Simulation summary

Compound	Space group	Theory	Volume [Å³/atom]
AgNiSn	F-43m, no. 216	PET-OMat-S (machine-learned potential)	18.7